Computed values

| Formula | Symmetry | Theory | Remark | ΔEf [eV/atom] |
|---|---|---|---|---|
| O6Pb2RuZr | P4/mmm, No. 123 | r2SCAN | - | -1.9 |
| ordered WS1.2Se0.8 | Cm, No. 8 | r2SCAN+D3(BJ) | - | -0.8 |
| AuAgSn2 | P-6m2 | PBE | - | -0.1 |
| N5Sc4Y | R-3m, No. 166 | PBEsol | doubtful: it includes the strain energy of another functional's geometry | -2.0 |
| Al3CuNi | P3m1, No. 156 | BLYP | - | -0.5 |
| Ge2O8SiZr | Pmmm, No. 47 | r2SCAN | - | -2.4 |
| As2GaIn3N2 | Pmm2, No. 25 | PBEsol | - | 0.0 |
| HgZn2O3 | Cm | PBE | - | -1.0 |